formula; space group; functional; remark; result
intermetallic TiMnFeAl; F-43m; MACE-MPA-0 (machine-learned potential); -; "G_H 95.97 GPa; aggregate Young's modulus Y (VRH) 237.7 GPa; elastic tensor component C11 247.1 GPa; elastic tensor component C12 103.8 GPa; elastic tensor component C44 116.8 GPa; Poisson's ratio (Voigt–Reuss–Hill average) 0.238"
Sr2Hg4In2BiSb; Cm; PET-OMAD-S (machine-learned potential); -; "G_H 14.89 GPa; aggregate Young's modulus Y (VRH) 39.91 GPa; largest normal-mode wavenumber at the simulation cell's Brillouin-zone center 139.5 cm-1; mixing enthalpy with respect to C2/m SrHg2InBi and C2/m SrHg2InSb 0.760 meV atom⁻¹; Poisson's ratio (Voigt–Reuss–Hill average) 0.340; longitudinal sound speed in the polycrystalline material 2.585 km s⁻¹"
intermetallic W3Mo4; C2/m; MACE-MPA-0 (machine-learned potential); -; "G_H 130.3 GPa; aggregate Young's modulus Y (VRH) 346.0 GPa; Poisson's ratio (Voigt–Reuss–Hill average) 0.328; longitudinal sound speed in the polycrystalline material 6.027 km s⁻¹; polycrystalline shear wave velocity 3.049 km s⁻¹; Debye temperature from elastic constants 405.2 K"
intermetallic MnCo3Ni4Al8; I4/mmm; r²SCAN; doubtful; "G_H 90.22 GPa; aggregate Young's modulus Y (VRH) 229.1 GPa; largest normal-mode wavenumber at the simulation cell's Brillouin-zone center 400.5 cm-1; mixing enthalpy with respect to P4/mmm MnNiAl2 and P4/mmm CoNiAl2 29.10 meV atom⁻¹; Poisson's ratio (Voigt–Reuss–Hill average) 0.270; longitudinal sound speed in the polycrystalline material 6.948 km s⁻¹"
cesium sodium mercury fluoride (CsNaHgF6); P312; SevenNet-l3i5 (machine-learned potential); doubtful: the cell is unstable against strain in DFT; "G_H 5.98 GPa; aggregate Young's modulus Y (VRH) 15.76 GPa; elastic tensor component C11 26.47 GPa; elastic tensor component C12 14.27 GPa; elastic tensor component C13 9.37 GPa; elastic tensor component C33 17.01 GPa"
intermetallic LaScCuNi3; P3m1; PET-OMat-S (machine-learned potential); -; "G_H 20.41 GPa; aggregate Young's modulus Y (VRH) 56.89 GPa; largest normal-mode wavenumber at the simulation cell's Brillouin-zone center 236.4 cm-1; mixing enthalpy with respect to P6/mmm LaScCu4 and P6/mmm LaScNi4 -3.652 meV atom⁻¹; Poisson's ratio (Voigt–Reuss–Hill average) 0.394; longitudinal sound speed in the polycrystalline material 4.138 km s⁻¹"
intermetallic Ta5Nb4Pt; P4/mmm; PET-OMat-S (machine-learned potential); -; "G_H 33.07 GPa; aggregate Young's modulus Y (VRH) 93.67 GPa; elastic tensor component C11 236.2 GPa; elastic tensor component C12 172.8 GPa; elastic tensor component C13 152.3 GPa; elastic tensor component C33 250.4 GPa"
Zn4SSe2Te; Amm2; Stillinger-Weber (force field); -; "G_H 34.15 GPa; aggregate Young's modulus Y (VRH) 89.63 GPa; largest normal-mode wavenumber at the simulation cell's Brillouin-zone center 413.5 cm-1; Poisson's ratio (Voigt–Reuss–Hill average) 0.312; longitudinal sound speed in the polycrystalline material 4.955 km s⁻¹; polycrystalline shear wave velocity 2.589 km s⁻¹"
potassium silver cobalt hydride (K2AgCoH6); P-3m1; PBEsol; -; "G_H 14.23 GPa; aggregate Young's modulus Y (VRH) 36.08 GPa; elastic tensor component C11 40.00 GPa; elastic tensor component C12 13.06 GPa; elastic tensor component C13 2.17 GPa"
intermetallic Ti2NbZn3; P4/mmm; PET-MAD-S 1.6 (machine-learned potential); -; "G_H 48.68 GPa; aggregate Young's modulus Y (VRH) 128.5 GPa; elastic tensor component C11 157.8 GPa; elastic tensor component C12 82.27 GPa; elastic tensor component C13 107.7 GPa; elastic tensor component C33 165.2 GPa"
intermetallic Pt5Sn; C2/m; MACE-MPA-0 (machine-learned potential); -; "G_H 36.25 GPa; aggregate Young's modulus Y (VRH) 102.7 GPa; Poisson's ratio (Voigt–Reuss–Hill average) 0.417; longitudinal sound speed in the polycrystalline material 3.710 km s⁻¹; polycrystalline shear wave velocity 1.399 km s⁻¹; Debye temperature from elastic constants 186.2 K"
intermetallic TiRh8; I4/mmm; PET-OMAD-S (machine-learned potential); -; "G_H 153.6 GPa; aggregate Young's modulus Y (VRH) 384.9 GPa; elastic tensor component C11 488.2 GPa; elastic tensor component C12 105.4 GPa; elastic tensor component C13 186.3 GPa; elastic tensor component C33 402.0 GPa"
intermetallic Ag2IrCu21; P2/m; PET-MAD-S 1.6 (machine-learned potential); -; "G_H 52.72 GPa; aggregate Young's modulus Y (VRH) 140.3 GPa; largest normal-mode wavenumber at the simulation cell's Brillouin-zone center 252.0 cm-1; mixing enthalpy with respect to Pmmm AgCu7 and Pmmm IrCu7 2.806 meV atom⁻¹; Poisson's ratio (Voigt–Reuss–Hill average) 0.330; longitudinal sound speed in the polycrystalline material 4.572 km s⁻¹"
K3InBr4; I4/mmm; LDA; -; "G_H 10.12 GPa; aggregate Young's modulus Y (VRH) 26.68 GPa; elastic tensor component C11 59.58 GPa; elastic tensor component C12 6.73 GPa; elastic tensor component C13 7.07 GPa; elastic tensor component C33 59.15 GPa"
MgScAg10; Imm2; SevenNet-l3i5 (machine-learned potential); -; "G_H 19.41 GPa; aggregate Young's modulus Y (VRH) 54.07 GPa; largest normal-mode wavenumber at the simulation cell's Brillouin-zone center 205.6 cm-1; mixing enthalpy with respect to P-62m ScAg5 and P-62m MgAg5 9.257 meV atom⁻¹; Poisson's ratio (Voigt–Reuss–Hill average) 0.393; longitudinal sound speed in the polycrystalline material 3.567 km s⁻¹"
intermetallic Mg3Y3RhPd2; P-62m; SevenNet-l3i5 (machine-learned potential); -; "G_H 17.96 GPa; aggregate Young's modulus Y (VRH) 49.78 GPa; elastic tensor component C11 94.15 GPa; elastic tensor component C12 55.90 GPa; elastic tensor component C13 67.66 GPa; elastic tensor component C33 82.33 GPa"